compound  space group  system  method  work function [eV]  experimental value
VFe3(211) surface  Fm-3m  -  DFT-r2SCAN  4.12  -
Re3Ni(221) surface  Pm-3m  treated as non-magnetic  DFT-r2SCAN  4.80  -
TiOsIrAl(110) surface  F-43m  -  DFT-r2SCAN  4.70  -
yttrium disilicide(21-30) surface  P6/mmm  -  DFT-r2SCAN  4.05  YSi2 (phase not stated): work function = 3 eV
Hf2Ti3NbN6  C2/m  (10-1) surface  DFT-r2SCAN  2.53  -
FeCoPt2(110) surface  P4/mmm  -  DFT-r2SCAN  4.67  -
RbGa5SnP6(11-20) surface  P3m1  -  DFT-r2SCAN  4.36  -
HfTe3  P21/m  (10-3) surface  r2SCAN+rVV10  4.93  -